First-principles data

With r²SCAN, we obtain for CsLi4Mg2O36Si12V3 in C2, no. 5 a modulus of rigidity of 26 GPa and a Young's modulus of elasticity of 66 GPa.
Calculations on Co2Ir3Zn3 in P-6m2, no. 187 with r²SCAN yield a modulus of rigidity of 83 GPa and a Young's modulus of elasticity of 220 GPa.
With r²SCAN, we obtain for Ni2PSi in Pbca, no. 61 a modulus of rigidity of 77 GPa and a Young's modulus of elasticity of 201 GPa.
Calculations on As36CrLa3Rh2Ru9 in P-3, no. 147 with r²SCAN yield a modulus of rigidity of 91 GPa and a Young's modulus of elasticity of 221 GPa.
Calculations on MoS3Ta in P21/m, no. 11 with r²SCAN yield a modulus of rigidity of 63 GPa and a Young's modulus of elasticity of 156 GPa.
Calculations on Cd3Ni2Si in Fd-3m, no. 227 with r²SCAN yield a modulus of rigidity of 57 GPa and a Young's modulus of elasticity of 148 GPa.
Calculations on In3Ni in P42/mnm, no. 136 with r²SCAN yield a modulus of rigidity of 23 GPa and a Young's modulus of elasticity of 62 GPa.
Calculations on Ba3OSi in Cmcm, no. 63 with r2SCAN+rVV10 yield a modulus of rigidity of 16 GPa and a Young's modulus of elasticity of 41 GPa.
With r2SCAN+rVV10, we obtain for BiScZr in I4/mmm, no. 139 a modulus of rigidity of 36.1 GPa and a Young's modulus of elasticity of 94.6 GPa.
Calculations on K2Na in P42/mnm, no. 136 with r²SCAN yield a modulus of rigidity of 2 GPa and a Young's modulus of elasticity of 5 GPa.
With r²SCAN, we obtain for Ga2La2Sb in R-3m, no. 166 a modulus of rigidity of 43 GPa and a Young's modulus of elasticity of 104 GPa.
Calculations on BeS3Zn2 in Cc, no. 9 with r2SCAN+rVV10 yield a modulus of rigidity of 43 GPa and a Young's modulus of elasticity of 111 GPa.